1. La₂BiO₅ (P2₁/c, monoclinic): r2SCAN (remark: has imaginary modes; may be too low, without LO-TO splitting) highest phonon frequency 598 cm-1
2. La3Pd2CuIn3 (P-62m): r2SCAN electron phonon coupling lambda 0.44, three lowest branches share of lambda 24 %, superconducting temperature 0.35 K, superconducting temperature anisotropic 0.37 K, superconducting temperature by McMillan's formula 0.40 K, superconducting temperature by Allen and Dynes formula 0.41 K